Simulation summary

Zn3CdO2SeS (P1); HSE06 (remark: doubtful: it includes the strain energy of another functional's geometry); energy of mixing from Zn3CdO2S2 and Zn3CdO2Se2 in the C2 structure 4.326 meV/atom